Formula & Space group & Functional & Lattice constant a [Å] & Lattice constant c [Å] & Density [g/cm³] & Mean distance to the nearest neighbour [Å] & Shortest distance between two atoms [Å] \\
\hline
NiCuAl & No. 107 & PBEsol & 2.918 & 8.242 & 7.061 & 2.454 & 2.434 \\